Calculated properties

[r2SCAN+rVV10] tricarbonyl(1,3-cyclohexadiene)ruthenium adsorbed on dried amorphous SiO2, with strained, exposed Si and 1.4 free OH per nm², molecularly adsorbed at 0.69 per nm² (remark: one small patch, and a learned potential made the glass; the surface is metastable, as it has a lower form): shortest O-H···O hydrogen bond length, from surface H to acceptor O = 2.13 angstrom, maximum change in Ru–C bond length upon adsorption = 0.013 angstrom